Calculated properties

LuHfZr2N4 (P2/m)
functional: PBEsol
calculated band gap: 0.00 eV

CsMg3ZnPAs2 (Pmm2, #25), ε_biax = -1% in the (010) plane
functional: r2SCAN+rVV10
onset of strong absorption (10 per μm): 2.698 eV
reflectance at 589 nm: 27.53 %
refractive index at 589 nm: 3.201
extinction coefficient at 589 nm: 0.142
refractive index at 193 nm: 1.183
extinction coefficient at 193 nm: 2.120

cesium indium fluoride Cs2InF5 (P4/mmm, #123), +1.5% biaxial (001) strain at constant perpendicular cell length
functional: HSE06
mean distance to the nearest neighbour: 2.368 Å
shortest distance from Cs to its first shell of neighbours: 3.252 Å
longest distance from Cs to its first shell of neighbours: 3.433 Å

Li4OBr2 (I4/mmm, #139), ε_biax = +1% in the (110) plane
functional: r2SCAN-L
volume: 15.1 Å³/atom

Pb2ZrTaO6 (Fm-3m)
functional: LDA
density of states within about 0.2 eV of the Fermi level: 0.420 states/eV per atom

GeH2Cl2 (C2/m)
functional: LDA
remark: doubtful: it relaxed to a cell whose proportions differ from the given one's by over 8%
calculated smallest direct gap: 2.615 eV

Ru3CuCo3 (R3m)
functional: MACE-MPA-0 (machine-learned potential)
elastic constant C44: 93.23 GPa
Poisson's ratio (Hill average): 0.296
longitudinal speed of sound in a polycrystal: 6.024 km/s
transverse speed of sound in a polycrystal: 3.245 km/s
elastic Debye temperature: 463.9 K

Mg-Pd-In compound MgPd5In2 (I4/mmm, #139)
functional: r2SCAN
formation energy: -0.56 eV/atom

Co3Ni3Ge2Si4 (Pm, #6), under 4 GPa
functional: r2SCAN
lattice constant a: 5.605 Å
lattice constant b: 3.205 Å
lattice constant c: 7.671 Å
density: 7.385 g/cm³
mean distance to the nearest neighbour: 2.301 Å
shortest distance from Si to its first shell of neighbours: 2.265 Å

CdSbSe2Cl (C2/m)
functional: LDA
remark: doubtful: it includes the strain energy of another functional's geometry
formation energy: -0.56 eV/atom

Cu2GeSe2Te (Imm2)
functional: PET-OMat-S (machine-learned potential)
formation energy: -0.20 eV/atom

iron palladium phosphide FePdP (P4/nmm, #129)
functional: r2SCAN
density of states within about 0.2 eV of the Fermi level: 0.574 states/eV per atom
largest spin moment on one atom: 1.048 μB